Calculated properties

Within vdW-DF-cx, S incorporated on the N sublattice (S(N)) in orthorhombic potassium cyanide (Pmmn) (sublattice concentration 1/8) is found to have a calculated widest DOS gap near the Fermi level EF of 2.944 eV and a calculated electronic gap between occupied and empty levels of 0.216 eV.
A neutral Ge-on-Te antisite defect (Ge(Te)) in a sheet of germanium(II) telluride (36-atom host supercell) was studied in sX-LDA, where its calculated widest DOS gap near the Fermi level EF equals 0.551 eV and its calculated electronic gap between occupied and empty levels equals 0.020 eV.
Within DFT (PBEsol), the (110) surface of CaCuBi (F-43m) (4.7 Å film) is found to have an average nearest-neighbor distance ⟨dNN⟩ of 2.695 Å, a film thickness t from the outermost nuclear positions of 2.556 Å and a shortest interatomic distance d_min of 2.682 Å.
P incorporated on the Se sublattice (P(Se)) (site 3 of 3) in trigonal Hf3S7Se3Sn2 (P3m1) (sublattice concentration 1/9) was studied in r2SCAN+rVV10 (remark: doubtful: it includes the strain energy of another functional's geometry), where its ΔE_sub equals 1.94 eV.
Se incorporated on the P sublattice (Se(P)) in tetragonal gallium monophosphide (P42/mnm) (sublattice concentration 1/16) was studied in DFT-LDA (remark: doubtful: it includes the strain energy of another functional's geometry), where its ΔE_sub equals 0.47 eV.
A neutral Ni vacancy (V(Ni)) (next to 2 Fe, 8 Ni and 2 Pt) in orthorhombic FeNi5PdPt (Pmmm) (32-atom host supercell) was studied in r2SCAN meta-GGA, where its electronic density of states near the Fermi level (within about 0.4 eV) equals 0.894 states/eV per atom, its spin polarization ratio near the Fermi energy equals -64.46 %, its net μ_spin per cell equals 29.93 μ_B and its maximum site-projected spin moment equals 3.274 μ_B.
Within r2SCAN+rVV10, Y2CrFe (R3m) is found to have an electronic density of states near the Fermi level (within about 0.4 eV) of 1.035 states/eV per atom.
As measured, SiTa3 (P42/n) has a formation enthalpy of -37 kcal/mol (298 K). tetragonal SiTa3 (I-4) was studied in DFT-LDA (remark: doubtful: it includes the strain energy of another functional's geometry), where its formation enthalpy equals -0.40 eV/atom.
A 2D slab of orthorhombic sodium tin tribromide (Cmc21) (2L) was studied in rVV10, where its harmonic mean of the directional hole effective masses equals 1.053 m0.
Within r2SCAN meta-GGA, Cl incorporated on the Te sublattice (Cl(Te)) in monoclinic CdCu2S2SiTe2 (C2) (sublattice concentration 1/8) (remark: doubtful) is found to have a ΔE_sub of 0.42 eV.
Within r2SCAN meta-GGA, Ag4AuSnSb2 (P-4m2) is found to have a lattice constant a of 4.303 Å, a lattice constant c of 8.944 Å, a density of 9.933 g/cm³, an average nearest-neighbor distance ⟨dNN⟩ of 2.988 Å and a mean separation ⟨d⟩ between antimony and its 12 closest neighbors of 3.090 Å.
A (11-20) slab of rhombohedral P4Sn3 (R-3m) (4.1 Å thin film) was studied in r2SCAN+D3(BJ)-ATM, where its calculated VBM–CBM gap equals 0.00 eV.
As substituting for O (1-fold site) in α-V2O5 (Pmmn) (1 in 20) was studied in HSE06 hybrid DFT, where its calculated electronic gap between occupied and empty levels equals 0.000 eV, its net μ_spin per cell equals 5 μ_B and its maximum site-projected spin moment equals 1.150 μ_B.
Within WC, hexagonal RuSc6SeTe (P-6) (remark: doubtful: it includes the strain energy of another functional's geometry) is found to have an energy of mixing ΔE_mix (reference states: Sc6RuSe2 and Sc6RuTe2, both in space group P-62m) of 5.472 meV atom⁻¹.
Within HLE17, N incorporated on the O sublattice (N(O)) in a sheet of tellurium(VI) oxide (sublattice concentration 1/24) is found to have a net μ_spin per cell of 1 μ_B and a maximum site-projected spin moment of 0.750 μ_B.
A (110) slab of monoclinic Mg2Nb2O7 (C2/m) (15.5 Å thin film) was studied in r2SCAN meta-GGA, where its E_surf equals 0.77 J m⁻².